Simulation summary

Ge₂BiAsTe₅ [Cm, #8]
functional: MACE-MPA-0 (machine-learned potential)
formation energy per atom: -0.1 eV atom⁻¹

PN₂F₅ [Immm, #71]
functional: LDA
remark: doubtful: it includes the strain energy of another functional's geometry
formation energy per atom: -2.0 eV atom⁻¹

Zn₄YCd [P6/mmm, #191]
functional: r²SCAN
formation energy per atom: -0.3 eV atom⁻¹

YLuO₄ [Cm, #8]
functional: OFR2
formation energy per atom: -3.1 eV atom⁻¹